When Hf substituting for Sc (site 2 of 2) in Sc6GeSe2S3 (C2/m) (1 in 18) is calculated with HSE06 (remark: doubtful: it includes the strain energy of another functional's geometry), the energy of substitution is 1.37 eV. When substitutional S on the Cl site (SCl) in Br5 Cl1 Rb2 Zr1 (I4mm, no. 107) (substituted fraction x = 1/4) is calculated with PBEsol (remark: doubtful: the cell's symmetry or starting geometry may have kept it from a lower structure), the energy of substitution is 2.96 eV. We ran HSE06 on Ca substituting for Y in ThSi2-type YSi2 (I41/amd) (1 in 10) (remark: doubtful: it includes the strain energy of another functional's geometry) and found that its energy of substitution is 0.86 eV. When substitutional Ge on the C site (GeC) (next to 4 Si) in C5 Si4 Ti1 (Imm2, no. 44) (substituted fraction x = 1/25) is calculated with PET-MAD-S 1.6+D3(BJ) (machine-learned potential) (remark: doubtful: the cell isn't fully relaxed), the energy of substitution is 3.48 eV. When substitutional Ta on the Ti site (TaTi) in Te6 Ti2 Zr1 (P-31m, no. 162) (substituted fraction x = 1/6) is calculated with r²SCAN-L (remark: doubtful: it includes the strain energy of another functional's geometry), the energy of substitution is 1.27 eV. When S substituting for O (5-fold site) in Sr2NiPoO6 (C2/m) (1 in 18) is calculated with r²SCAN+rVV10, the energy of substitution is 2.83 eV. We ran LDA on Pb substituting for Na in CsRbNa2S2 (P4mm) (1 in 8) (remark: doubtful: it includes the strain energy of another functional's geometry) and found that its energy of substitution is 2.91 eV. When Ge substituting for Mn in FrRbMnF5 (Pmmm) (1 in 4) is calculated with r²SCAN+rVV10, the energy of substitution is 1.53 eV. We ran HSE06 on substitutional Zr on the Ti site (ZrTi) in Heusler TiCu2Al (substituted fraction x = 1/8) and found that its energy of substitution is -0.25 eV. We ran PBEsol on substitutional Cu on the Pt site (CuPt) in Ga1 Ni1 Pt1 Rh1 (F-43m, no. 216) (substituted fraction x = 1/8) and found that its energy of substitution is 0.50 eV. When B substituting for Al (9-fold site) in RuAl3 (P42/mnm) (1 in 24) is calculated with PET-OMat-S (machine-learned potential), the energy of substitution is 2.03 eV. When K substituting for Cs (site 3 of 4) in Cs2PbO2 (P-1) (1 in 16) is calculated with r2SCAN, the energy of substitution is 0.09 eV.